Simulation summary

- D0a TiCu3: r2SCAN volume increase per H atom 2.7 Å^3
- Ba2VSi2O7Br (space group P4bm): a learned potential, quasi-harmonic to first order, on a structure that the potential relaxed and DFT didn't MLIP-predicted CLTE at T = 300 K, averaged over the three axes 7.9 ×10⁻⁶ K⁻¹, linear thermal expansivity α averaged over 300–1000 K with a machine-learned force field 9.0 ×10⁻⁶ K⁻¹, MLIP-predicted mode-averaged Gruneisen parameter at T = 300 K 1.12, (∂P/∂T)_V at 300 K from a machine-learned interatomic potential 2.23 MPa/K, linear thermal expansion coefficient along the a axis at 300 K from a machine-learning potential 3.5 ×10⁻⁶ K⁻¹, MLIP-predicted axial thermal expansion coefficient αb at 300 K 3.5 ×10⁻⁶ K⁻¹
- TiIrO4 (space group Cmmm): r2SCAN volume 10.6 A^3/atom
- monoclinic (PH4)(PF3)2(PO2F2) (space group P2, No. 3): r2SCAN+rVV10 formation energy -1.84 eV/atom
- Be4OF6 (space group C2): r2SCAN+rVV10 magnetization M 0.00 Bohr magnetons per atom
- orthorhombic Li2NiO2 (space group Immm, No. 71): r2SCAN+rVV10 density ρ 3.81 g/cm3, signed distance to the hull of all other phases (positive above) -13 meV atom⁻¹, cohesive energy per atom 4.47 eV/atom
- La4CNTeCl3 (space group R3m): r2SCAN+D4 density ρ 4.97 g/cm3, signed distance to the hull of all other phases (positive above) 334 meV atom⁻¹
- La2RhIn8 (space group P4/mmm), no spin: r2SCAN shear modulus G 37 GPa, Young modulus 93 GPa